First-principles data

crystal	symmetry	functional	transverse speed of sound in a polycrystal [km/s]	elastic Debye temperature [K]
tetragonal Y<sub>4</sub>P<sub>2</sub>SeS<sub>2</sub>	P-42m, tetragonal	PET-MAD-S 1.6 (machine-learned potential)	1.671	180.9
rhombohedral ScInAl<sub>2</sub>O<sub>6</sub>	R3, rhombohedral	SevenNet-l3i5 (machine-learned potential)	4.294	650.0
orthorhombic LiCuHgI<sub>4</sub>	P222, orthorhombic	PBE	1.133	113.3
monoclinic In<sub>2</sub>SiGeO<sub>7</sub>	Cm, monoclinic	MACE-MPA-0 (machine-learned potential)	3.172	450.5